First-principles data

| compound | symmetry | theory | result |
|---|---|---|---|
| Rh$_2$SrSi$_9$ | C2/c | DFT (r2SCAN) | average Bader charge of Sr 1.46 e; average Bader charge of Rh -1.11 e; average Bader charge of Si 0.09 e |
| CrPuO4(OH)2 | P-1 | DFT (r2SCAN) | mean atomic volume 10 Å³/atom |
| Ag$_2$RuCa$_8$ | Cm | DFT (r2SCAN) | orbital-resolved DOS at E$_F$ for Ca 3d (eV⁻¹ per Ca atom) 0.47; orbital-resolved DOS at E$_F$ for Ru 4d (eV⁻¹ per Ru atom) 0.45; orbital-resolved DOS at E$_F$ for Ag 4d (eV⁻¹ per Ag atom) 0.022 |
| Ba3Pd | Pnma | DFT (r2SCAN) | mean atomic volume 46 Å³/atom |
| La2Ni2Ag3 | C2/m | DFT (r2SCAN) | real part of the dielectric function at 633 nm -1.4; imaginary permittivity ε″ at 633 nm 21 |
| GaCsSiO$_4$ | P6$_3$ | DFT (r2SCAN) | Pugh's ductility index (B/G) 1.88; speed of longitudinal sound waves 5.37 km/s; shear wave velocity 3.00 km/s; average speed of sound 3.33 km/s; Debye temperature 390 K; amorphous limit of the lattice thermal conductivity 0.97 W m⁻¹ K⁻¹ |
| La5Ni5Cu2 | C2/m | DFT (r2SCAN) | worst-axis ρ$_{0λ}$ 29.7 ×10⁻¹⁶ Ω m² |
| delta-hafnium mononitride | - | DFT (r2SCAN) | orbital-resolved DOS at E$_F$ for Hf 5d (eV⁻¹ per Hf atom) 0.46; orbital-resolved DOS at E$_F$ for N 2p (eV⁻¹ per N atom) 0.10 |